With HSE06, we obtain for Ru on In's site in bixbyite In2O3 in Ia-3 (on the In site with 6 O neighbours at a mean 2.18 Å, net spin 2 μB at charge +1 and 1 μB at charge 0) (remark: the carrier changes its orbital on the way; a real capture probably passes through an excited state; such barriers missed their lab check, and real ones can be far lower) a classical activation energy for electron capture at charge +1, from the CC diagram of 0.12 eV and a nonradiative electron capture barrier in the Marcus approximation, charge state +1 before capture of 0.12 eV.

With PBE0-D3(BJ)//ωB97X-D3(BJ), we obtain for the gas-phase abstraction Rh(C2H4)2(acac) + Cl → Rh(CH3C(O)CHC(CH2)O)(C2H4)2 + HCl (acac: acetylacetonate) (remark: the same calculation in ωB97M-V missed its lab check on transition metals' reaction enthalpies) a ΔH<sub>rxn</sub> at 298 K of -43.3 kJ mol⁻¹.

With PBEsol, we obtain for Mn at the coincidence-site-lattice interface Ru(0001)/bcc Ta(110) (one impurity atom per 0.76 nm², near-coincidence match of 6:5 surface cells, in-plane rotation 19.5°, misfit accommodated by straining the tantalum 0.2% and -1.8%) (remark: the same calculation in r2SCAN missed its lab check; an idealized interface, with no sites tried inside the Ta; the conductor would break within itself first) a Rice-Wang strengthening energy per solute atom (positive = strengthening, negative = embrittling), solute remaining on the Ta surface of 0.86 eV.

Calculations on solid Fe(C13H12O) (C13H12O has SMILES [O-]C(CC[c-]1cccc1)=C1C=CC=C1) (molecular solid, P21/c, 4 f.u. per primitive cell) with rev-vdW-DF2 yield a volumetric mass density of 1.682 g/cm3 and a length of the crystallographic unique axis of 7.286 Å.

Calculations on an O atom (bonded to 2 Ga and 1 Zn; 3.35 Å from the defect) at interstitial H (charge +1; as a hydroxyl; nearest metals Ga at 2.5 Å, Ga at 2.6 Å, Ga at 2.7 Å, Zn at 2.9 Å and Ga at 2.9 Å) in amorphous Ga-Zn-O with Ga:Zn = 2:1 with r2SCAN (remark: such values missed their lab check; a learned potential made the glass; includes a lasting rearrangement of the glass) yield a nuclear quadrupole coupling constant C_Q of ¹⁷O of 5.22 MHz and a η<sub>Q</sub> of 0.48.

With r2SCAN on r2SCAN+rVV10 geometries, we obtain for an O atom (in a molecule with no bond to the surface; bonded to C; one of 6 alike) of intact adsorbed dicobalt hexacarbonyl tert-butylacetylene on NH<sub>2</sub>- and NH-covered beta-phase Si<sub>3</sub>N<sub>4</sub>(0001) (6.0 and 6.0 per nm², respectively) (adsorbate coverage of 0.67 per nm²) (remark: less sure, as electrons probably drifted into a level that the hole pulls down) a Bader charge of O with the core hole (hole charge included) of -0.70 e and a ΔN<sub>Bader</sub> of the adsorbate (core-hole state minus ground state, overestimates charge transfer) of 0.07.

With DD-r2SCAN, we obtain for a fluorine divacancy (Va<sub>F</sub>–Va<sub>F</sub>) in fluorite calcium fluoride (ground-state structure at each charge state q) (remark: not checked against measurements) an ε(+1/0) − E<sub>v</sub> of 9.79 eV, a shift per unit pressure of the (+1/0) defect level measured from the valence band edge, E<sub>T</sub> − E<sub>V</sub> of 5 meV/GPa and a pressure dependence of the (+1/0) level depth below E<sub>C</sub>, d(E<sub>C</sub> − E<sub>T</sub>)/dP of 66 meV/GPa.

Calculations on one H2O molecule in CaMgSi<sub>2</sub>O<sub>6</sub> in non-crystalline form (most favorable site in one cell, center to nearest glass atom 0.99 Å before insertion, shortest contact after insertion 1.41 Å for H–O, no thermal motion) with r2SCAN+rVV10 (remark: a learned potential made the glass; bonds of the glass change; for the intact gas, which may also react with the glass) yield a 7th highest harmonic normal-mode frequency of the gas species with the glass network fixed of 410 cm-1, a 8th highest harmonic normal-mode frequency of the gas species with the glass network fixed of 300 cm-1 and a 9th highest harmonic normal-mode frequency of the gas species with the glass network fixed of 250 cm-1.